Task: estimate the hybrid DFT (HSE06) result for InAl₃P₂Sb₂ (space group No. 8) (+1% equibiaxial strain in (001)).
Answer: calculated smallest direct gap 1.731 eV, energy relative to the unstrained cell 1.884 meV/atom and mean in-plane stress, positive in tension 1.161 GPa

Q: What does hybrid DFT (HSE06) give for LaPdAs (space group P63/mmc)?
A: The lowest optical phonon at the zone centre (negative if imaginary) is 30.70 cm⁻¹.

Q: What does rVV10 give for Sr₃PbO₄ (space group No. 107)?
A: The volume is 18.0 Å³ per atom.

Q: What does MACE-MPA-0 (machine-learned potential) give for ZrHfTiO (space group No. 71)?
A: The bulk modulus is 129 GPa.

Q: What does PET-OMat-S (machine-learned potential) give for NiGa2Se4 (space group I-4)?
A: The energy of formation is -0.41 eV per atom.

Q: What does PET-OMat-S (machine-learned potential) give for NiAg₂ (space group No. 139) (remark: without LO-TO splitting)?
A: The top optical phonon is 203 cm⁻¹.

Task: estimate the HSE06+D3(BJ) result for PtTiNb₂S₈ (space group No. 156) (+2.4% equibiaxial strain in (0001)).
Answer: calculated band gap 0.00 eV

Q: What does hybrid DFT (HSE06) give for W₅Mo (space group No. 164)?
A: The energy of formation is 0.00 eV per atom.

Q: What does DFT (r2SCAN) give for Mn₂PtSn (space group No. 216) (remark: not the ground state)?
A: The density of states within about 0.2 eV of the Fermi level is 1.042 states/eV per atom, the mean Fermi velocity is 2.326 10⁵ m/s, the spin polarisation near the Fermi level is -71.44 % and the largest spin moment on one atom is 4.167 μB.

Q: What does DFT (r2SCAN) give for Li₃WO₃F₃ (space group No. 146)?
A: The elastic constant C13 is 33.74 GPa, the elastic constant C33 is 136.3 GPa, the elastic constant C44 is 30.83 GPa, the Poisson's ratio (Hill average) is 0.263, the longitudinal speed of sound in a polycrystal is 4.868 km/s and the transverse speed of sound in a polycrystal is 2.759 km/s.

Q: What does PET-OMat-S+D3(BJ) (machine-learned potential) give for Ca₄AsPO (space group No. 107) (remark: without LO-TO splitting)?
A: The top optical phonon is 459 cm⁻¹.

Q: What does DFT (r2SCAN) give for Li₂GeSiS₄ (space group No. 42)?
A: The lowest optical phonon at the zone centre (negative if imaginary) is 59.14 cm⁻¹, the mean electronic relative permittivity is 6.046 and the long-wavelength refractive index (mean over directions) is 2.459.